Crystal; Space group; System; Theory; Remark; Result
V3WC4; Pm-3m; -; RPBE; -; density of states N(E) averaged over approximately EF ± 0.4 eV 0.547 states/eV per atom
Fe3Mn; Cmmm; Co dopant on a Mn site, 25% Co doping; DFT-LDA; doubtful; "density of states N(E) averaged over approximately EF ± 0.4 eV 1.093 states/eV per atom; spin polarisation in the vicinity of the Fermi level 26.77 %; total spin moment per cell 31.11 μB; largest on-site spin moment 2.292 μB"
1T-PtTe2; -; neutral Pt on the Te site, 27 atoms per supercell; DFT (PBEsol); -; density of states N(E) averaged over approximately EF ± 0.4 eV 0.363 states/eV per atom
CuAlSc2; P4/mmm; -; r2SCAN meta-GGA; -; "density of states N(E) averaged over approximately EF ± 0.4 eV 0.704 states/eV per atom; formation energy referenced to the Pm-3m phases of ScCu and ScAl 26.77 meV atom⁻¹"